DFT results

r2SCAN+rVV10 run on hexagonal tin sulfide (SnS2) (P63mc) finished: layer exfoliation energy = 15.8 meV/Å^2, layer exfoliation energy (ΔE_exf) = 61 meV atom⁻¹, monolayer ionization potential = 7.11 eV
r2SCAN run on body-centered cubic Ba, (211) surface plane, top layer a half-occupied layer of Ba, then Ba finished: tensile surface stress τ averaged over in-plane directions = 0.0 N/m
r2SCAN+rVV10 run on monoclinic Fe(SO4)2 (C2/m), (11-2) surface plane, top layer O, then O (out of SO), S (out of SO), O, O, O, O (out of SO), Fe, S (out of SO) and O finished: tensile surface stress τ averaged over in-plane directions = 0.2 N/m
r2SCAN run on sinoite (Si2N2O), B incorporated on the Si sublattice next to a N vacancy (remark: B_Si–v_N(+2) can rearrange into a lower defect; B_Si–v_N can rearrange into a lower defect) finished: (0/2+) CTL above the VBM = 0.25 eV
r2SCAN run on monoclinic Y(SeO3)F (P21/m), (001) surface plane, top layer O, then Se, from the bulk band edges finished: valence band maximum below the vacuum level = 6.9 eV
r2SCAN run on L12 Mn3Ge (Pm-3m), calcium dissolved at low concentration (remark: it replaces Mn) finished: solution energy at the solubility limit = 3.09 eV, ΔV = 23.2 Å³ per solute atom
r2SCAN run on cubic intermetallic Ho4NiGa12 (Im-3m), (110) surface plane, top layer a half-occupied layer of Ga, then 2 Ga and Ho2NiGa2 finished: WF = 4.2 eV
r2SCAN run on SrCo2Sn8 (Cccm), (001) surface, ending in half a plane of Sr2Sn2 over Sn finished: WF = 3.1 eV